## a 3-atom Fe cluster on Pt(111), lowest form found, unreacted with the surface
RPBE results
remark: the same calculation in r2SCAN+rVV10 missed its lab check
−E_form per atom of the adsorbed cluster, relative to isolated adatoms (positive = stable): -0.03 eV
detachment energy of one atom to an isolated adatom: 0.05 eV
E/atom above the bulk metal: 0.41 eV
Eb = (E_slab + n E_atom − E_cluster/slab)/n: 3.86 eV